crystal & case & method & remark & result \\
\hline
amorphous In$_2$O$_3$ (a-In$_2$O$_3$) & In atom (bonded to 5 O; 3.16 Å from the defect) at interstitial H (charge +1; as a hydroxyl; nearest metals In at 2.6 Å, In at 2.7 Å, In at 2.7 Å, In at 2.9 Å and In at 2.9 Å) & r²SCAN & not checked against measurements; a learned potential made the glass; without the cell's charged background, about 0.2 eV higher per unit of positive charge; with the core hole its sign may differ & initial-state In 1s core-level binding energy shift relative to the In average in the defect-free film 0.12 eV; initial-state In 1s core-level shift (CLS) from the same atom's binding energy in the pristine structure 0.17 eV \\
amorphous In-Zn mixed oxide with a molar In-to-Zn ratio of 5:1 & In atom (neighbours O at 2.12, 2.15, 2.19, 2.20, 2.22 and 2.26 Å; nearest metal Zn at 2.89 Å), no defects, quench #7 & r²SCAN & not checked against measurements; a learned potential made the glass & initial-state In 1s core-level binding energy shift relative to the In average in the defect-free film -0.33 eV \\
amorphous In-Ga mixed oxide with a molar In-to-Ga ratio of 2:1 & In atom (bonded to 5 O; 3.88 Å from the defect) at an O vacancy holding two H (charge +2; as one H on metal and a hydroxyl; the missing O was bonded to 1 In and 2 Ga; nearest metals Ga at 2.0 Å, Ga at 2.1 Å, In at 2.4 Å, In at 3.0 Å and Ga at 3.7 Å) & r²SCAN & not checked against measurements; a learned potential made the glass; without the cell's charged background, about 0.2 eV higher per unit of positive charge; with the core hole its sign may differ & initial-state In 1s core-level binding energy shift relative to the In average in the defect-free film 0.01 eV; initial-state In 1s core-level shift (CLS) from the same atom's binding energy in the pristine structure -0.15 eV \\
amorphous In-Zn mixed oxide with a molar In-to-Zn ratio of 1:2 & In atom (bonded to 4 O and 1 H; to 5 O without the defect; 1.84 Å from the defect) at an O vacancy with one H 2.6 Å away (charge -1; as H on metal; the missing O was bonded to 2 In and 1 Zn; the metals nearest to the vacant site are Zn at 1.7 Å, In at 1.7 Å, In at 1.9 Å, In at 3.2 Å and Zn at 3.7 Å) & r²SCAN & not checked against measurements; a learned potential made the glass; metals trap two of the electrons, and in HSE06 such forms are almost never as stable as charge +1; without the cell's charged background, about 0.2 eV higher per unit of positive charge; with the core hole its sign may differ & initial-state In 1s core-level binding energy shift relative to the In average in the defect-free film 0.04 eV; initial-state In 1s core-level shift (CLS) from the same atom's binding energy in the pristine structure 0.02 eV \\
amorphous In-Ga mixed oxide with a molar In-to-Ga ratio of 3:1 & In atom (bonded to 5 O; to 6 O without the defect; 3.42 Å from the defect) at an O vacancy (charge +2; the missing O was bonded to 2 In and 1 Ga; nearest metals In at 2.3 Å, Ga at 2.3 Å, In at 2.4 Å, Ga at 3.2 Å and In at 3.4 Å) & r²SCAN & not checked against measurements; a learned potential made the glass; includes a lasting rearrangement of the glass; without the cell's charged background, about 0.2 eV higher per unit of positive charge; with the core hole its sign may differ & initial-state In 1s core-level binding energy shift relative to the In average in the defect-free film 0.55 eV; initial-state In 1s core-level shift (CLS) from the same atom's binding energy in the pristine structure 0.30 eV \\
amorphous In-Zn mixed oxide with a molar In-to-Zn ratio of 2:1 & In atom (bonded to 5 O; 3.81 Å from the defect) at an O vacancy (charge 0; the missing O was bonded to 3 In and 1 Zn; nearest metals In at 1.7 Å, In at 2.2 Å, Zn at 2.3 Å, In at 2.7 Å and Zn at 3.4 Å) & r²SCAN & not checked against measurements; a learned potential made the glass; it may ionize in a larger cell; with the core hole its sign may differ & initial-state In 1s core-level binding energy shift relative to the In average in the defect-free film -0.60 eV; initial-state In 1s core-level shift (CLS) from the same atom's binding energy in the pristine structure -0.07 eV \\
amorphous In-Ga mixed oxide with a molar In-to-Ga ratio of 1:2 & In atom (bonded to 5 O; 2.44 Å from the defect) at interstitial H (charge +1; as a hydroxyl; nearest metals Ga at 2.3 Å, In at 2.4 Å, In at 2.6 Å, Ga at 2.7 Å and In at 2.9 Å) & r²SCAN & not checked against measurements; a learned potential made the glass; without the cell's charged background, about 0.2 eV higher per unit of positive charge; with the core hole its sign may differ & initial-state In 1s core-level binding energy shift relative to the In average in the defect-free film -0.06 eV; initial-state In 1s core-level shift (CLS) from the same atom's binding energy in the pristine structure 0.06 eV \\
amorphous In-Zn mixed oxide with a molar In-to-Zn ratio of 1:1 & In atom (bonded to 5 O; 3.56 Å from the defect) at interstitial H (charge -1; as H on metal; nearest metals Zn at 1.7 Å, In at 1.9 Å, Zn at 2.9 Å, Zn at 3.3 Å and Zn at 3.4 Å) & r²SCAN & not checked against measurements; a learned potential made the glass; usually not the lowest form at this charge; includes a lasting rearrangement of the glass; without the cell's charged background, about 0.2 eV higher per unit of positive charge; with the core hole its sign may differ & initial-state In 1s core-level binding energy shift relative to the In average in the defect-free film -0.05 eV; initial-state In 1s core-level shift (CLS) from the same atom's binding energy in the pristine structure 0.14 eV \\
amorphous In-Ga mixed oxide with a molar In-to-Ga ratio of 1:1 & In atom (bonded to 4 O; to 5 O without the defect; 2.55 Å from the defect) at an O vacancy holding one H (charge +1; as H on metal; the missing O was bonded to 3 In and 1 Ga; nearest metals In at 2.0 Å, In at 2.1 Å, Ga at 2.4 Å, In at 2.6 Å and In at 3.8 Å) & r²SCAN & not checked against measurements; a learned potential made the glass; without the cell's charged background, about 0.2 eV higher per unit of positive charge; with the core hole its sign may differ & initial-state In 1s core-level binding energy shift relative to the In average in the defect-free film 0.41 eV; initial-state In 1s core-level shift (CLS) from the same atom's binding energy in the pristine structure 0.23 eV \\